At the PBEsol level, CaRuO3 (calcium ruthenium oxide) (space group Cmcm, orthorhombic) shows a bulk modulus of 178 GPa. At the PBEsol level, ZnSiN2 (space group P3m1, trigonal) shows a bulk modulus of 185 GPa. According to PET-OMAD-S (machine-learned potential), Cu2ZnSnSe2S2 (space group P-42_1m, tetragonal) ((2+2) SL) has a bulk modulus of 69 GPa. According to PET-MAD-S 1.6 (machine-learned potential), Zr2ZnN (space group R-3m) has a bulk modulus of 112 GPa. According to PBEsol, Na3YO3 (sodium yttrium oxide) (space group Pm-3m, cubic) has a bulk modulus of 90 GPa. At the PET-OMat-S (machine-learned potential) level, Pb5SSe2Te2 (space group R-3m) shows a bulk modulus of 43 GPa. At the PBEsol level, Ti2BTe (space group R-3m, rhombohedral) shows a bulk modulus of 129 GPa. According to PBEsol, SrLaAgGe (strontium lanthanum silver germanide) (space group F-43m, cubic) has a bulk modulus of 53 GPa. According to SevenNet-0 (machine-learned potential), Au2AsPO8 (space group C2, monoclinic) has a bulk modulus of 25 GPa. At the SevenNet-l3i5 (machine-learned potential) level, CuCdInS3 (copper cadmium indium sulfide) (space group Cm, monoclinic) shows a bulk modulus of 58 GPa. According to PBEsol, intermetallic AgCuZn2 (space group P6_3/mmc, hexagonal) has a bulk modulus of 108 GPa. According to MEAM (force field), intermetallic FeCo3Mn4 (space group Im-3m, cubic) has a bulk modulus of 175 GPa. Measurements on SiO2 (amorphous, fused silica) find a bulk modulus of 36.6 GPa. At the PBEsol level, SiO2 (space group Cc) shows a bulk modulus of 18 GPa. At the PBEsol level, Al7As3Sb4 (space group R3m, rhombohedral) shows a bulk modulus of 60 GPa. At the MACE-MPA-0 (machine-learned potential) level, intermetallic TaNb6Zn (space group Pm-3, cubic) shows a bulk modulus of 150 GPa. At the PBEsol level, BeZnTe2 (space group P3m1) shows a bulk modulus of 54 GPa. According to PBEsol, CaCu2Si (calcium copper silicide) (space group P6_3/mmc, hexagonal) has a bulk modulus of 73 GPa. According to PBEsol, intermetallic RuGa2 (space group Fddd, orthorhombic) has a bulk modulus of 182 GPa. At the PET-OMAD-S (machine-learned potential) level, zinc-blende SiGe (space group F-43m, cubic) (at p = 6 GPa) shows a bulk modulus of 103 GPa. At the PET-OMat-S (machine-learned potential) level, GaAlB2As4 (space group Pm, monoclinic) shows a bulk modulus of 83 GPa. Experiment gives MgS (Fm-3m) a bulk modulus of 78.9 GPa. At the AFQMC level, MgS (space group F-43m) shows a bulk modulus of 62 GPa. According to PET-OMat-S (machine-learned potential), Rb2YScS4 (rubidium yttrium scandium sulfide) (space group P-3m1, trigonal) has a bulk modulus of 45 GPa. According to HSE06, intermetallic ZnIr2Sn2 (space group P-3m1, trigonal) has a bulk modulus of 163 GPa. At the r2SCAN level, AgCuSn (space group I4mm) shows a bulk modulus of 89 GPa.